Simulation summary

Within rVV10+U, an isolated sheet of I3 Pu1 (space group Cmcm) (1-layer) is found to have a max. atomic spin moment ms of 4.894 μ_B.
Within PBEsol, the (100) surface of YbMn2Ge2 (space group I4/mmm) (5.8 Å film) is found to have a mean nearest-neighbour distance of 2.497 angstrom, a slab thickness between the outermost nuclei of 4.034 angstrom and a smallest interatomic separation of 2.356 angstrom.
Within PBEsol, Ag2 Pt3 (space group R-3m) is found to have a density of states N(E) averaged over approximately EF ± 0.2 eV of 0.841 states/eV per atom.
The (010) surface of ThTlTe2Br (space group P21/m) (4.4 Å film) was studied in PBEsol, where its E_vac − E_VBM equals 5.22 eV.
Pt2CuZn (space group P4/mmm) was studied in PBEsol (remark: doubtful: the average over energy may be far from the value at the Fermi level itself, and can even change the other way), where its density of states N(E) averaged over approximately EF ± 0.4 eV equals 0.585 states/eV per atom.
Within r2SCAN, an Al1 Ir4(110) slab (space group I4/m) (8.5 Å thick) is found to have a mean nearest-neighbour distance of 2.519 angstrom, a slab thickness between the outermost nuclei of 7.148 angstrom and a smallest interatomic separation of 2.495 angstrom.
Within r2SCAN+D3(BJ), neutral F in an interstitial position (F(i)) in Mo1 S2 Se2 Ti1 (space group P3m1) (24-atom simulation cell) (remark: doubtful: the cell, or its vacuum, may be too small for this result) is found to have a density of states N(E) averaged over approximately EF ± 0.4 eV of 0.209 states/eV per atom.
a Br3 Cs1 Mg1(10-10) slab (space group P6_3/mmc) (6.5 Å thick) was studied in HSE06, where its computed direct band gap equals 5.364 eV.